Simulation summary

crystal, space group, method, density of states at the Fermi energy [per eV per atom]
Sc-Zn-In compound Sc3ZnIn2, "P4/mmm, #123", DFT (r2SCAN), 0.47
La-Au-Ga compound La8AuGa2, "C2/m, #12", DFT (r2SCAN), 0.86
iron nitride (Fe3N2), "Pbcm, #57", DFT (r2SCAN), 0.27
Mg2CuN, Cmcm, DFT (r2SCAN), 0.19
Pt-Mn-Al compound Pt2MnAl, "P4/mmm, #123", DFT (r2SCAN), 0.18
palladium platinum indium boride (Pd2Pt4In2B), "I4/mmm, #139", DFT (r2SCAN), 0.28
Eu-Bi compound Eu4Bi3, "I-43d, #220", r²SCAN+rVV10, 1.36
barium platinum bismuth antimonide (Ba2Pt4Bi3Sb), "P-4m2, #115", r²SCAN+rVV10, 0.52
hafnium zirconium indium carbide (Hf4Zr2In3C3), "C2/c, #15", DFT (r2SCAN), 0.24
calcium lanthanum rhodium arsenide (CaLa2Rh4As3), "P-4m2, #115", DFT (r2SCAN), 0.28
Sc-Zn-Ga compound Sc2ZnGa9, "P4/mmm, #123", DFT (r2SCAN), 0.41
strontium magnesium copper germanide (SrMgCu2Ge2), "P-3m1, #164", DFT (r2SCAN), 0.40
Ba-Au-Sn compound Ba2Au3Sn5, "C2/c, #15", DFT (r2SCAN), 0.26
La-Pd-Zn compound La2Pd2Zn15, "R-3m, #166", DFT (r2SCAN), 0.35
Ni-Rh-Ir compound Ni3Rh4Ir2, "C2/m, #12", DFT (r2SCAN), 1.19
manganese gallium silicide (MnGaSi), "I4/mmm, #139", DFT (r2SCAN), 0.42
RhSrGe2Si, "I4mm, #107", DFT (r2SCAN), 0.34
SeBr2, "Fd-3m, #227", r²SCAN+rVV10, 0.14
Hf2GaN, P63/mmc, DFT (r2SCAN), 0.29
Er-Ga compound ErGa3, "Pm-3m, #221", DFT (r2SCAN), 0.42
cerium uranium oxide (Ce3UO8), "R-3m, #166", r²SCAN+U, 0.44
strontium nickel silicide (SrNiSi), "P213, #198", DFT (r2SCAN), 0.20
La-Pt-Cu compound LaPt2Cu, "R-3m, #166", DFT (r2SCAN), 0.42
Y-Rh-Sn compound Y2RhSn4, "Amm2, #38", DFT (r2SCAN), 0.47